{"compound": "hydroxylated monoclinic ZrO2(-111), with 4.5 bridging OH per nm²", "system": "reaction O-[C3H9Si]* + Hf(NMe2)4 → O-Hf(NMe2)3* + [C3H9Si]NMe2 (Hf(NMe2)4 = tetrakis(dimethylamido)hafnium) at a full inhibitor layer of (dimethylamino)trimethylsilane (bound by SiMe3(NMe2) + H* → SiC3H9* + C2H7N; 3.0 per nm²), less one molecule per cell,, 1.33 nm² cell, gas at 10 Pa", "method": "transition-state theory on ωB97M-V//r²SCAN+rVV10", "remark": "not checked against measurements; from a constrained structure, not a true saddle; the separated products may be too high; with estimated vibrations", "log10 of the site-normalised net rate (s⁻¹) at 150 °C, parallel reactions not considered": -16.6, "log10 of the site-normalised net rate (s⁻¹) at 250 °C, parallel reactions not considered": -14.6, "log10 of the site-normalised net rate (s⁻¹) at 350 °C, parallel reactions not considered": -13.2}
{"compound": "a-InGaZnO4 at a low density of 4.75 g/cm³", "system": "O vacancy holding two H (charge +1; as H2; the missing O was bonded to 1 Ga and 2 Zn; nearest metals Ga at 1.8 Å, Zn at 2.6 Å, Zn at 2.8 Å, In at 3.1 Å and Ga at 3.7 Å)", "method": "HSE06 on r²SCAN geometries", "remark": "not checked against measurements; a learned potential made the glass; the structure isn't a minimum in HSE06; this form is never the stable one in HSE06", "rms width of the whole ESR spectrum from In, Ga and H hyperfine coupling [mT]": 121.3, "standard deviation σ of the entire In, Ga and H hyperfine pattern in ESR after removing the nucleus with the largest contribution [mT]": 2.6, "effective fraction of the ~170-atom cell over which the spin is delocalised (participation ratio)": 0.022}
{"compound": "niobium disilicide", "space_group": "P6222, no. 180", "system": "Co(Nb)", "method": "RPBE", "remark": "it's magnetic in only some functionals", "Co defect site moment along the supercell's total magnetic moment [μ_B]": 0.00}
{"compound": "amorphous In-Ga oxide (In:Ga = 1:1)", "system": "O atom (bonded to 1 In and 2 Ga; 2.71 Å from the defect) at an O vacancy (charge +2; the missing O was bonded to 2 In and 1 Ga; nearest metals In at 2.1 Å, Ga at 2.5 Å, In at 2.6 Å, In at 3.2 Å and In at 3.3 Å)", "method": "r2SCAN", "remark": "such values missed their lab check; a learned potential made the glass; includes a lasting rearrangement of the glass", "oxygen-17 quadrupolar coupling C_Q [MHz]": 4.98, "EFG asymmetry parameter η": 0.20}
{"compound": "β-Si3N4(0001) with 6.0 OH and 6.0 NH per nm²", "system": "tetrakis(dimethylamido)hafnium adsorbed, 1.50 nm² cell", "method": "r²SCAN+rVV10", "remark": "not checked against measurements; the slab has a lower form", "E_ads of the molecule (negative = bound) [eV]": -1.04}
{"compound": "the (221) twin boundary in monoclinic HfO2", "method": "PBEsol", "remark": "not checked against measurements", "grain-boundary energy, γGB [J/m2]": 1.644}
{"compound": "the gas-phase dissociation SiHF → SiH + F", "method": "PBE0-D3(BJ)//ωB97X-D3(BJ)", "remark": "not checked against measurements", "bond dissociation energy at 0 K [eV]": 5.95}
{"compound": "Σ21 (4-21)[11-2] symmetric tilt grain boundary in rock-salt TiN", "method": "r2SCAN", "r_void,max (void center to nearest nucleus) [angstrom]": 2.01}
{"compound": "an isolated pair of neutral Br and Zr atoms", "system": "lowest electronic state found, the interaction energy over the bare nuclei's repulsion", "method": "scalar-relativistic r²SCAN", "remark": "not checked against measurements; r2SCAN's free Zr atom has a configuration that isn't the lowest in CCSD(T)", "Coulomb screening factor for atoms 1 Å apart": 0.00896, "Coulomb screening factor for atoms 1.1 Å apart": 0.00659, "Coulomb screening factor for atoms 1.2 Å apart": 0.00481, "Coulomb screening factor for atoms 1.3 Å apart": 0.00346, "Coulomb screening factor for atoms 1.4 Å apart": 0.00243, "Coulomb screening factor for atoms 1.5 Å apart": 0.00165}
{"compound": "gas-phase reaction e + AlHF2 → AlHF + F⁺ + 2e", "method": "B2GP-PLYP-D3(BJ)//ωB97X-D3(BJ)", "remark": "not checked against measurements", "minimum energy thermochemically required for the reaction at 0 K [eV]": 24.10}
{"compound": "gas-phase reaction PtMe2(tmeda) → PtMe2 + tmeda", "system": "tmeda: tetramethylethylenediamine", "method": "a collision-limit estimate on PBE0-D3(BJ)", "remark": "not checked against measurements", "log10 k∞ (s⁻¹), upper bound, 200 °C": -1.9, "log10 k∞ (s⁻¹), upper bound, 300 °C": 1.9, "log10 k∞ (s⁻¹), upper bound, 400 °C": 4.6}
{"compound": "chlorine-terminated Si(001)-2×1 surface with SB steps in the rebonded configuration", "system": "reaction Ge2H6(g) + Cl* → GeH3* + GeH3Cl(g) (exchange with a surface group; the two bonds swap partners) at a surface Si atom that is rebonded to a step, cell cross-section 4.73 nm² parallel to the surface", "method": "transition-state theory on HSE06-D3(BJ)//r²SCAN+rVV10", "remark": "not checked against measurements", "base-10 logarithm of the rate constant (s⁻¹) at 800 °C, with the adsorbed state as the initial state": 1.9, "base-10 logarithm of the rate constant (s⁻¹) at 1000 °C, with the adsorbed state as the initial state": 3.5}
{"compound": "gas-phase dissociative ionization e⁻ + HfEt(NMe2)3 → Hf(NMe2)3⁺ + C2H5 + 2 e⁻", "method": "r²SCAN-D4//ωB97X-D3(BJ)", "remark": "not checked against measurements", "minimum energy thermochemically required for the reaction at 0 K [eV]": 8.19}
{"compound": "P42/nmc HfO2 with 6.25 cation% Ce layered plane by plane into adjacent cation planes normal to the polar phase's c-axis", "system": "unstrained Hf30Ce2O64 supercell", "method": "r²SCAN+rVV10", "mass density ρ [g cm⁻³]": 10.346, "effective polar optical phonon frequency [cm^-1]": 150}
{"compound": "a-InGaO (In:Ga = 2:1)", "system": "O atom (neighbours Ga at 1.90 Å (which has 4 O), In at 2.04 Å (4 O), In at 2.21 Å (6 O), In at 2.48 Å (6 O); 3.36 Å from the defect) at an O vacancy (charge +1; the missing O was bonded to 3 In and 1 Ga; nearest metals In at 1.9 Å, In at 2.1 Å, Ga at 2.2 Å, In at 2.7 Å and Ga at 3.3 Å)", "method": "LAK on r²SCAN geometries", "remark": "not checked against measurements; a learned potential made the glass; this form is never the stable one in HSE06", "¹⁷O isotropic hyperfine coupling constant [MHz]": -45.7, "oxygen-17 principal hyperfine parameter A of smallest magnitude [MHz]": -35.8, "principal ¹⁷O hyperfine coupling constant of intermediate magnitude [MHz]": -36.1, "¹⁷O hyperfine coupling Azz (largest-magnitude principal value) [MHz]": -65.1}
{"compound": "OH-terminated α-cristobalite SiO2(101) with 4.9 single Si-OH groups per nm²", "system": "band of the rock of CH3 bonded to N (the 3rd highest in wavenumber of 4 such; one mode per cell) at the reacting site after the step O-H* + SiMe2(NMe2)2 → O-SiMe2(NMe2)* + HNMe2, cell covering 1.6 square nanometres", "method": "PBEsol", "remark": "not checked against measurements; the product may have lower forms", "IR intensity per cell with the field normal to the surface [km/mol]": 0.0}
{"compound": "Zn substitutional at the W site of freestanding single-layer 2H-WSe2", "method": "rev-vdW-DF2", "remark": "such values missed their lab check", "ε(-1/-2) − Ev [eV]": 1.81, "Ec − ε(-1/-2) [eV]": -0.22, "CTL (-1/-2) w.r.t. vacuum [eV]": -3.50}
{"compound": "conversion of adsorbed CH3CH2C(O)CCHC and adsorbed oxygen into adsorbed CH3CHC(O)CCHC and adsorbed OH on Mo(110)", "method": "harmonic transition-state theory on rev-vdW-DF2", "remark": "this method missed its lab check on barriers", "log10 of the forward reaction rate per site in s⁻¹ at unit coverages and 200 °C": -0.4, "log10 of the forward reaction rate per site in s⁻¹ at unit coverages and 300 °C": 1.9, "log10 of the forward reaction rate per site in s⁻¹ at unit coverages and 400 °C": 3.5, "log10(k_rev/s⁻¹) at 300 °C, per site at unit coverages": 10.2}
{"compound": "amorphous indium gallium zinc oxide with an atomic ratio of In:Ga:Zn = 4:1:1", "system": "In atom (bonded to 4 O; 3.48 Å from the defect) at interstitial H (charge +1; as a hydroxyl; nearest metals Ga at 2.5 Å, In at 2.5 Å, In at 2.5 Å, Zn at 2.7 Å and In at 3.3 Å)", "method": "r2SCAN", "remark": "not checked against measurements; a learned potential made the glass; without the cell's charged background, about 0.2 eV higher per unit of positive charge; with the core hole its sign may differ", "In 1s XPS binding energy shift (initial-state approximation) referenced to the mean of all In sites in the defect-free film [eV]": -0.10, "In 1s binding energy shift without final-state effects, relative to the same atom in the absence of the defect [eV]": 0.16}
{"compound": "isolated neutral La–Au atom pair", "system": "lowest electronic state found, unrestricted calculation", "method": "scalar-relativistic CCSD(T)", "remark": "unlike r2SCAN's", "difference between the numbers of majority- and minority-spin electrons at 0.8 Å": 4, "difference between the numbers of majority- and minority-spin electrons at 2.2 Å": 0.00, "difference between the numbers of majority- and minority-spin electrons at 2.4 Å": 0.00}
{"compound": "gas-phase reaction [BH2I]2 → 2 BH2I", "method": "PBE0-D3(BJ)", "remark": "not checked against measurements", "dissociation enthalpy ΔH at 298 K [kJ mol⁻¹]": 127.1, "ΔS(298 K, 1 bar) for the reaction [J/(mol K)]": 171}
{"compound": "wurtzite AlN with Ca on 16.7% of the cation sites and Ti on 16.7% of the cation sites", "system": "(0001) film at +3% biaxial strain, one quasi-random Al32Ca8Ti8N48 cell", "method": "PBEsol", "remark": "the same calculation in r2SCAN+rVV10 missed its lab check", "electromechanical coupling coefficient k_t² [%]": 22.1}
{"compound": "Sr3Al2Sn2", "space_group": "Immm, no. 71", "system": "relaxed using the r2SCAN functional, a the shortest axis and c the longest", "method": "PBEsol", "ballistic-limit conductance per cross-sectional area, current crossing the (001) plane [×10¹⁵ S/m²]": 0.0639, "ballistic-limit conductance per cross-sectional area, current crossing the (100) plane [×10¹⁵ S/m²]": 0.227, "ballistic-limit conductance per cross-sectional area, current crossing the (010) plane [×10¹⁵ S/m²]": 0.178, "ballistic-limit conductance per cross-sectional area, current crossing the (110) plane [×10¹⁵ S/m²]": 0.215, "ballistic-limit conductance per cross-sectional area, current crossing the (101) plane [×10¹⁵ S/m²]": 0.222, "ballistic-limit conductance per cross-sectional area, current crossing the (011) plane [×10¹⁵ S/m²]": 0.174}
{"compound": "boron nitride", "space_group": "F-43m, no. 216", "system": "diffusion of interstitial ruthenium, path: the lowest for long-range travel, charge +1", "method": "PBEsol", "remark": "a rival form or path lies close; not checked against measurements", "activation volume for migration (positive when the barrier increases with pressure) [Å³]": -1.4, "rate of change of the diffusion barrier with equibiaxial tensile strain in the (001) plane, lowest value over orientations [meV/%]": 12, "rate of change of the diffusion barrier with equibiaxial tensile strain in the (001) plane, highest value over orientations [meV/%]": 121, "(∂Em/∂ε)_min over orientations, uniaxial stress along [110], tension positive [meV/%]": -115, "max. dE_m/dε over orientations (uniaxial stress ∥ [110], tensile ε > 0) [meV/%]": 136}
{"compound": "Cu (111), bare", "system": "reaction Hf(NMe2)4 → Hf(NMe2)3* + NMe2* (Hf(NMe2)4 = tetrakis(dimethylamido)hafnium) at a full inhibitor layer of ethanol (bound by EtOH → C2H5O* + ½ H2; 4.7 per nm²), less one molecule per cell,, cell footprint 1.48 nm²", "method": "rev-vdW-DF2//r²SCAN+rVV10", "remark": "not checked against measurements; a product has no bond to the surface, and might desorb; includes a rearrangement of the surface; the inhibitors move aside, over an unknown barrier", "ΔE_rxn (separated reactants → adsorbed products) [eV]": -0.96}
{"compound": "amorphous indium gallium zinc oxide with an atomic ratio of In:Ga:Zn = 3:1:2", "system": "O atom (bonded to 1 In and 3 Zn at 1.97 to 2.14 Å), quenched sample no. 7, free of defects", "method": "HSE06 on r²SCAN geometries", "remark": "such values missed their lab check; a learned potential made the glass; the sign means little, as η is near 1", "oxygen-17 quadrupolar coupling C_Q [MHz]": 2.21}
{"compound": "oxygen interstitial (O_i) in amorphous Ga-Zn oxide with Ga:Zn = 1:1", "system": "where the defect of charge 0 is a peroxide species, first O coordinated to Ga at 1.88 Å and Zn at 1.99 Å, second to Zn at 1.98 and 1.98 Å", "method": "DD-PBE0", "remark": "a learned potential made the glass; not checked against measurements, and a related check on crystals missed; one site in one model", "Ec − ε(0/-2) [eV]": 1.51, "ε(0/-2) − Ev [eV]": 2.31}
{"compound": "3C-SiC", "space_group": "F-43m", "system": "interstitial B, charge +1, no free-carrier scattering, 1e20 defects/cm³", "method": "PBEsol (partly with r²SCAN force constants) + T-matrix and Boltzmann transport", "remark": "the same calculation in r2SCAN missed its lab check on dopants that give free carriers; the defect's scattering is probably a little low; from a small supercell, whose images affect the defect strongly", "defect contribution to the mean phonon scattering rate at 2 THz [ns⁻¹]": 0.095, "defect contribution to the mean phonon scattering rate at 3 THz [ns⁻¹]": 0.55, "defect contribution to the mean phonon scattering rate at 4 THz [ns⁻¹]": 2.1, "defect contribution to the mean phonon scattering rate at 6 THz [ns⁻¹]": 25, "defect contribution to the mean phonon scattering rate at 8 THz [ns⁻¹]": 100, "defect contribution to the mean phonon scattering rate at 12 THz [ns⁻¹]": 120}
{"compound": "gas-phase silylation Cu(iPr-amd) + Si2H6 → Cu(SiH3) + SiH3N(C(CH3)(NCH(CH3)2))(CH(CH3)2)", "system": "iPr-amd: N,N'-diisopropylacetamidinate", "method": "PBE0-D3(BJ)//ωB97X-D3(BJ)", "remark": "not checked against measurements; the saddle lies below the separated products", "enthalpy of the singlet transition state relative to the separated reactants at 298 K [kJ mol⁻¹]": -51.9}
{"compound": "bare AlN(10-10)", "system": "gain peak (mostly the antisymmetric C-H stretch of CH3 bonded to Si) in the infrared difference spectrum (after less before, reacting groups only, field normal to the surface, 20 cm-1 line width) of the step SiMe3(NMe2) → SiMe3* + NMe2*, 0.9 nm² cell", "method": "r²SCAN+rVV10", "remark": "not checked against measurements; the product may have lower forms", "gain in integrated IR intensity per cell, taken as that of one line of matching height [km/mol]": 2.6}
{"compound": "the aqueous cleavage of the Si-Si bond of Si(OH)2-Si on an edge of a ten-atom cage cut from silicon and capped with H, as on a (100) face (a cluster model of silicon) by F⁻", "system": "3 further explicit waters, etchant at 1 mol/L, associative path", "method": "PBE0-D3(BJ)/SMD//B3LYP-D4", "remark": "this method missed its lab check", "overall free-energy barrier ΔG‡ (25 °C, largest climb from the reactants or any earlier minimum) [kJ mol⁻¹]": 41.2, "log10 of the Eyring rate constant per bond (s⁻¹) at 25 °C and 1 M etchant": 5.6}
{"compound": "a Ga dangling bond (backed by three N) near the interface of Si3N4 on the polar faces of GaN", "system": "0.6 Å into the GaN from interface 1, the Ga face, (0001), of GaN against Si3N4, total charge 0, reaction: among the atoms of Ga-H + HF, a step that breaks Ga-H, Ga-F, Si-F and N-H and forms Ga-F and H-H", "method": "RPBE", "remark": "one path at one site in one model; not checked against measurements", "energy of reaction (final minus initial state) [eV]": 0.35}